DFT (LDA) gives orthorhombic ordered AgIn<sub>0.5</sub>Ga<sub>0.5</sub>Te<sub>2</sub> (Fmm2) (+2.4% uniaxial strain along [010]) a cell volume per atom of 30.7 Å3/atom.
MACE-MPA-0+D3(BJ) (machine-learned potential) predicts that orthorhombic ordered Sn<sub>1.5</sub>Ge<sub>1.5</sub>N<sub>4</sub> (Imm2) has a cell volume per atom of 11.6 Å3/atom.